First-principles data

[optB88-vdW on rev-vdW-DF2 geometries] adsorbate-free Co(0001) surface, ordered monolayer of the carboxylic acid C13H23F3O2 (R-COOH → RCOO* + ½ H2, R = 12,12,12-trifluorododecyl), grafting density 3.81 molecules/nm², 1 per simulation cell (remark: not checked against measurements; uncertain by about 0.2 μB): change in the ferromagnetic slab's spin moment on coating = -0.1 μB per molecule
[optB88-vdW on rev-vdW-DF2 geometries] adsorbate-free Ni(111) surface, ordered monolayer of the phosphonic acid C7H9O3P (R-PO(OH)2 → RPO3H* + ½ H2, R = benzyl), grafting density 3.85 molecules/nm², 2 per simulation cell (remark: not checked against measurements; uncertain by about 0.2 μB): change in the ferromagnetic slab's spin moment on coating = 0.2 μB per molecule